Calculations on a neutral Al_Ga center in Li3AlGa2O6 in C2/m (36-atom cell) with r2SCAN meta-GGA yield an average nearest-neighbor outward relaxation at the defect site of -0.062 Å and a maximum host-atom displacement Δr_max of 0.064 Å.

With r2SCAN meta-GGA, we obtain for a neutral Sb-on-As antisite (site 5 of 6) in In8PAs6Sb in Cm (32-atom cell) an average nearest-neighbor outward relaxation at the defect site of 0.116 Å and a maximum host-atom displacement Δr_max of 0.141 Å.

Calculations on a neutral V_Zr center (site 1 of 2) in Zr2Nb2WC5 in Cm (30-atom cell) with r2SCAN meta-GGA yield an average nearest-neighbor outward relaxation at the defect site of 0.077 Å and a maximum host-atom displacement Δr_max of 0.125 Å.

Calculations on a neutral V_Ti center in Al4Ti2C5 in R-3m (33-atom cell) with r2SCAN meta-GGA yield an average nearest-neighbor outward relaxation at the defect site of 0.114 Å and a maximum host-atom displacement Δr_max of 0.148 Å.